| Compound | Space group | System | Theory | Remark | ΔE_sub [eV] |
|---|---|---|---|---|---|
| CuBS₂ | I-42d, no. 122 | substitutional Co impurity at the Cu site, 1 in 8 | DFT-PBEsol | - | 0.85 |
| Hf₂MnRh | P4/mmm, no. 123 | substitutional Fe impurity at the Mn site, 1 in 8 | DFT-PBEsol | - | -0.07 |
| Y₄SbAsSe₂ | P2/m, no. 10 | substitutional W impurity at the Sb site, 1 in 4 | hybrid DFT (HSE06) | - | 6.74 |
| IrN2 | P21/c | Te substituting for Ir, 1 in 16 | DFT (r2SCAN) | doubtful | 3.77 |
| CaHf₃Pd₁₂ | P4/mmm, no. 123 | substitutional Zr impurity at the Hf site (site 1 of 2), 1 in 6 | DFT-PBEsol | - | 0.16 |
| Sc₈C₃Se₃O | R-3m, no. 166 | substitutional P impurity at the C site, 1 in 6 | DFT-PBEsol | - | -0.94 |
| Ba₂PN₃ | P-1, no. 2 | substitutional Pb impurity at the Ba site (11-fold site), 1 in 12 | vdW-DF-cx | doubtful: it includes the strain energy of another functional's geometry | 2.92 |
| Ti3Ga2O | P4132 | Pb substituting for Ga, 1 in 8 | DFT (r2SCAN) | - | 2.20 |